First-principles data

Within rev-vdW-DF2, the band of the O-H stretch of weakly hydrogen-bonded OH bonded to Si (the lower in wavenumber of 2 such; 4 modes per cell) at the reacting site before the step O-H* + RuCpEt(CO)2 → O-Ru(C5H5)(CO)2* + C2H6 on α-cristobalite SiO2(101) with a single-silanol density of 4.9 nm⁻² (1.6 nm² per periodic cell) (remark: such values missed their lab check in r2SCAN+rVV10) is found to have an intensity-weighted harmonic frequency ΣI_iω_i/ΣI_i of 3538 cm^-1.

Within rev-vdW-DF2, the band of the Si-N stretch of NH2 bonded to Si (3 modes per cell) at the reacting site before the step N-H* + Si(nPr)(OMe)3 → N-Si(nPr)(OMe)2* + MeOH on β-Si3N4(0001) with 6.0 NH2 and 6.0 NH per nm² (1.5 nm² cell) (remark: such values missed their lab check in r2SCAN+rVV10) is found to have an intensity-weighted harmonic frequency ΣI_iω_i/ΣI_i of 810 cm^-1.

The band of the rock of NH2 bonded to two Hf (one mode per cell) at the reacting site after the step N-H* + MoO2Cl2 → N-MoO2Cl* + HCl on m-HfO2(001), aminated, with bridging NH2 and bridging OH densities of 3.8 and 3.8 per nm² respectively (1.1 nm² per periodic cell) was studied in rev-vdW-DF2 (remark: such values missed their lab check in r2SCAN+rVV10; the product may have lower forms), where its harmonic frequency equals 564 cm^-1.

Within r2SCAN, a nearest-neighbor C_Ge–N_Ge pair in α-germanium (at the measured lattice, charge -1, C3v symmetry, local vibrational mode: the highest of 3, 2-fold degenerate) (remark: a nearby empty level may soften the modes too much; the cell may be too small) is found to have a harmonic vibrational frequency of 667 cm^-1, a harmonic mode frequency ω (64-site supercell, Brillouin zone sampled at one point) of 699 cm^-1 and a harmonic wavenumber ν̃ with the defect's carbon-12 atom replaced by carbon-13 of 642 cm^-1.

Within r2SCAN+rVV10, the band of the skeletal bend at CH bonded to two C and two Mo (one mode per cell) at the reacting site after the step Pt(MeCp)Me3 → Pt(MeCp)Me2* + Me* on Mo(110) (clean) (1.1 nm² per periodic cell) (remark: such values missed their lab check in r2SCAN+rVV10; other bonds also changed, which the equation doesn't show; the product may have lower forms) is found to have a harmonic frequency of 636 cm^-1.

Be on Ga's site next to Fe on Ga's site in β-Ga2O3 (space group C2/m) (charge +1, at a 4-fold site of Ga and a 6-fold site of Ga, C1 symmetry, local vibrational mode: the highest of 2) was studied in RPBE at r2SCAN's lattice (remark: its lab check passed, but had no case like this), where its harmonic vibrational frequency equals 917 cm^-1.

Within PBEsol, the band of the rock of CH3 bonded to C (mixed with the twist of CH2 bonded to C and Zn; the lower in wavenumber of 2 such; 2 modes per cell) at the reacting site before the step O-H* + O-ZnEt* → (O)2Zn* + C2H6 (earlier: ZnEt2 binds at O-H and loses Et as C2H6) on amorphous InGaZnO4 with 6.9 OH/nm² (1.2 nm² per periodic cell) (remark: such values missed their lab check in r2SCAN+rVV10; one small patch, and a learned potential made the glass) is found to have an intensity-weighted harmonic frequency ΣI_iω_i/ΣI_i of 922 cm^-1.

A gain peak (mostly the antisymmetric C-H stretch of CH3 bonded to N; the lower in wavenumber of 2 such) in the infrared difference spectrum (after less before, reacting groups only, field normal to the surface, 20 cm-1 line width) of the step Ti(NMe2)4 → Ti(NMe2)3* + NMe2* on O/Ru(0001) at θ = 1/4 ML, hcp hollow sites, (2×2) (1.0 nm² per periodic cell) was studied in r2SCAN+rVV10 (remark: such values missed their lab check in r2SCAN+rVV10; the product may have lower forms), where its harmonic frequency equals 3042 cm^-1.